DFT results

compound	space group	theory	remark	result
FeCeO$_3$	R$\bar{3}$c, no. 167	PBEsol	doubtful	density of states within about 0.2 eV of the Fermi level 1.495 states/eV per atom; spin polarisation near the Fermi level -76.41 %; largest spin moment on one atom 2.197 μB
ScGe$_2$	Cmcm, no. 63	AM05	-	density of states within about 0.2 eV of the Fermi level 0.401 states/eV per atom